DFT results

| crystal | space group | system | theory | remark | enthalpy of formation [eV per atom] |
|---|---|---|---|---|---|
| Al1 As2 Ga1 In1 P1 | Cc | - | PET-MAD-S 1.6 (machine-learned potential) | - | -0.49 |
| Al1 Ga2 Li3 O6 | C2/m | - | MACE-MPA-0 (machine-learned potential) | - | -2.35 |
| ordered Ge₁.₅Si₁.₅N₄ | Cc | - | PBE+D3(BJ) | doubtful: it includes the strain energy of another functional's geometry | -0.63 |
| ordered CdAs₀.₅P₁.₅ | C2 | - | DFT (PBEsol) | - | -0.08 |
| O3 Pb1 S1 | - | 2D sheet | DFT (PBEsol) | - | -1.26 |
| ordered In₀.₅Ga₀.₅Se | P3m1 | 2D sheet, 1L | PBE+D3(BJ) | - | -0.43 |
| Sb1 Sn1 | Pmna | - | DFT (PBEsol) | - | 0.03 |
| ordered SnPI₀.₇₅Br₀.₂₅ | Cm | - | DFT (PBEsol) | - | -0.11 |